First-principles data

Within SG4, NiPtBi3 [P2_1/m] (-0.75% uniaxial strain along [001]) is found to have a density of states within about 0.2 eV of the Fermi energy of 0.527 states/eV per atom.
FeCoGa [I4mm] was studied in LDA (VWN), where its density of states within about 0.2 eV of the Fermi energy equals 0.762 states/eV per atom, its mean Fermi velocity ⟨v_F⟩ equals 3.085 10⁵ m/s, its DOS spin polarization near E_F equals -37.75 % and its maximum site-projected spin moment equals 2.110 μB.
Within MS-PBEl, Cs2KTiF6 [Fm-3m] (-0.75% biaxial strain in the (111) plane) (remark: doubtful: the cells may be in different spin or electronic states, so their differences needn't come from the stated change) is found to have a density of states within about 0.2 eV of the Fermi energy of 0.559 states/eV per atom.
Co2WSi2 [I4/mmm] was studied in LDA, where its density of states within about 0.2 eV of the Fermi energy equals 0.740 states/eV per atom.
SrPtPb6 [P4/mmm] was studied in r²SCAN, where its density of states within about 0.2 eV of the Fermi energy equals 0.460 states/eV per atom.
Sc2MoS [R-3m] was studied in HSE06, where its density of states within about 0.2 eV of the Fermi energy equals 0.369 states/eV per atom, its DOS spin polarization near E_F equals 15.95 % and its maximum site-projected spin moment equals 1.057 μB.
Zr2PdCu3Al2 [P3m1] was studied in SOGGA, where its density of states within about 0.2 eV of the Fermi energy equals 0.412 states/eV per atom.
CdCu [P4/mmm] was studied in GGA-PBEsol, where its density of states within about 0.2 eV of the Fermi energy equals 0.254 states/eV per atom and its mean Fermi velocity ⟨v_F⟩ equals 13.78 10⁵ m/s.